formula	symmetry	case	functional	remark	strain normal to the (0001) plane [%]
rhombohedral Ba2N	R-3m, rhombohedral	+1% (0001) biaxial strain	PBEsol	-	-0.327
rhombohedral MgGeN2	R3m, rhombohedral	+2.4% (0001) biaxial strain	PBEsol	-	-0.933
hcp Os	-	+0.8% (0001) biaxial strain	PBEsol	-	-0.405
rhombohedral ZnMgO2	R-3m, rhombohedral	+4.5% (0001) biaxial strain	PBEsol	-	-2.749
rhombohedral ZnK4As2	R-3m, rhombohedral	+2% (0001) biaxial strain	PBEsol	-	-0.675
rhombohedral NaNCO	R3m, rhombohedral	+1.2% (0001) biaxial strain	r²SCAN	-	-0.532
hexagonal close-packed Lu	-	+2% (0001) biaxial strain	PBEsol	-	-0.917
AlB2-type TiB2	P6/mmm, hexagonal	+1% (0001) biaxial strain	PBEsol	-	-0.465
rhombohedral HfSiC2	R3m, rhombohedral	-0.5% (0001) biaxial strain	PBEsol	-	0.266
rhombohedral AlBN2	R3m, rhombohedral	-1.5% (0001) biaxial strain	PBEsol	-	0.425
trigonal Zn2BeS2Se	P3m1, trigonal	+1.5% (0001) biaxial strain	PBEsol	-	-0.854
InN	-	+1.2% (0001) biaxial strain	PBEsol	-	-0.978
AlBAs2	R3m	+0.8% biaxial strain in the (0001) plane	PBEsol	-	-0.310
trigonal SnSi3	P3m1, trigonal	-2.4% (0001) biaxial strain	r²SCAN	-	0.847
hexagonal GaBNAs	P-6m2, hexagonal	-0.5% (0001) biaxial strain	PBE+D3(BJ)	doubtful	0.035
trigonal GaScN2	P3m1, trigonal	+3% (0001) biaxial strain	PBEsol	-	-4.519